DFT results

[GGA-PBEsol] TiSiO4 (P2, no. 3): average distance between Ti and its 4 nearest neighbours = 1.805 angstrom